Crystal; Space group; Functional; Ag-site bond distance averaged over the first neighbor shell [Å]
Ag2GeO3; Cc; r2SCAN; 2.252